Computed values

Calculations on a neutral monovacancy (V_Si) in 2H-Si (cell size N_atoms = 36) with LDA yield a calculated HOMO-LUMO gap of 0.000 eV. Calculations on ordered Mo0.5W0.5Si2 (space group Cmmm) with GGA-PBEsol yield a bulk modulus K of 227 GPa. With r²SCAN, we obtain for In at the Ge position (In_Ge) in ordered CoGe0.25Si0.75 (space group R3) (substituted fraction x = 1/4) (remark: doubtful: it includes the strain energy of another functional's geometry) a substitutional energy of 1.5 eV. With GGA-PBEsol, we obtain for the (010) surface of GaAlNP (space group Cm) (5.2 Å thin film) an E_vac − E_VBM of 5.2 eV.